Calculated properties

Crystal; Space group; System; Functional; Remark; Result
Ba₃SnO₅; P-43m, no. 215; in the Ba₃GeO₅ lattice; DFT (PBEsol); doubtful; reciprocal of the direction-averaged inverse hole effective mass 0.959 m_e
YAgSe₂; R-3m, no. 166; in the ScAgSe₂ lattice; rVV10; -; reciprocal of the direction-averaged inverse hole effective mass 0.276 m_e
Pb₂SnO₄; Pnma, no. 62; -; DFT (r2SCAN); -; reciprocal of the direction-averaged inverse hole effective mass 2.159 m_e
CH3N3O2S; P-1; -; r2SCAN+rVV10; doubtful; reciprocal of the direction-averaged inverse hole effective mass 4.473 m_e
KYIn₂Cl₆; R3, no. 146; sheared by +4.5% between the [1-100] and [0001] axes; DFT (PBEsol); -; "reciprocal of the direction-averaged inverse hole effective mass 2.688 m_e; energy relative to the unstrained structure 1.162 meV/atom; σ_shear 0.252 GPa"
C₂H₄N₂S₂; P2₁/c, no. 14; -; r2SCAN+D3(BJ); doubtful; reciprocal of the direction-averaged inverse hole effective mass 2.779 m_e
Hg₂MgSeTe₂; P3m1, no. 156; -; DFT (r2SCAN); doubtful: the gap is so narrow that the bands may be inverted; reciprocal of the direction-averaged inverse hole effective mass 0.073 m_e
Ba₈Sn₃GeP₈; P1, no. 1; (001)-plane biaxial strain: -1.6%; DFT (PBEsol); -; "reciprocal of the direction-averaged inverse hole effective mass 0.503 m_e; energy relative to the unstrained structure 4.146 meV/atom; mean in-plane stress σ_∥ (positive = tensile) -1.368 GPa"
KGaGeO₄; I-4, no. 82; -; DFT (PBEsol); doubtful; reciprocal of the direction-averaged inverse hole effective mass 4.121 m_e
Cd₄HgS₄Te; Cm, no. 8; -; DFT (r2SCAN); doubtful; reciprocal of the direction-averaged inverse hole effective mass 0.510 m_e
Al₅PAs₂Sb₂; I-4m2, no. 119; -; rSCAN; -; reciprocal of the direction-averaged inverse hole effective mass 0.248 m_e
KSnP; P63mc; -; DFT (LDA); -; "reciprocal of the direction-averaged inverse hole effective mass 0.356 m_e; arithmetic mean of the Voigt and Reuss shear moduli 22.75 GPa; Young's modulus E in the Hill approximation 56.01 GPa; elastic stiffness coefficient c11 75.30 GPa; elastic stiffness coefficient c12 22.13 GPa"
CsRbAg₆Te₄; C2/m, no. 12; -; DFT (LDA); -; reciprocal of the direction-averaged inverse hole effective mass 0.572 m_e
Cs₄TiO₄; C2/m, no. 12; -; DFT (LDA); doubtful; reciprocal of the direction-averaged inverse hole effective mass 5.478 m_e
SnSiO₄; Cc, no. 9; -; DFT (LDA); doubtful: it relaxed to a cell whose proportions differ from the given one's by over 8%; reciprocal of the direction-averaged inverse hole effective mass 3.323 m_e
Ga₄AlP₂As₃; Imm2, no. 44; -; DFT (r2SCAN); -; "reciprocal of the direction-averaged inverse hole effective mass 0.211 m_e; arithmetic mean of the Voigt and Reuss shear moduli 50.33 GPa; Young's modulus E in the Hill approximation 124.6 GPa; Poisson's ratio (Voigt–Reuss–Hill average) 0.238; Vickers hardness (empirical model) 7.600 GPa"